DFT results

Task: estimate the DFT (r2SCAN) result for Mn3AlB4 (Pmmm).
Answer: D_calc 5.47 g/cm^3, energy relative to competing phases -9 meV/atom, atomization energy per atom 5.14 eV/atom and density of states at the Fermi level 0.31 per eV per atom

Task: estimate the DFT (PBEsol) result for Ta2MoHg (P4/nmm).
Answer: shear modulus μ 37 GPa and Young's modulus E 104 GPa

Task: estimate the DFT (r2SCAN) result for Pd6InBi11 (Cm).
Answer: K_0 57 GPa

Task: estimate the DFT (r2SCAN) result for an O(i) center in Hf5Ge3B (P63/mcm).
Answer: binding energy for single-O insertion 2.13 eV, lattice volume expansion due to a single oxygen interstitial 10.8 Å3 and change in total magnetic moment of the cell on adding one O atom 0.00 μB

Q: What does hybrid DFT (HSE06) give for ZrSe2 (P63/mmc)?
A: The magnetic moment is 0.00 μB per atom.

Task: estimate the r2SCAN+rVV10 result for the KLi2VTe4 (100) surface (I-42m).
Answer: surface energy γ 0.24 J m⁻²

Task: estimate the G0W0 with spin-orbit coupling result for BaAg2SiSe3S (Cm).
Answer: computed E_gap 1.62 eV

Task: estimate the DFT (r2SCAN) result for TiGe2O4 (P42/mbc).
Answer: V/N 13.8 Å3/atom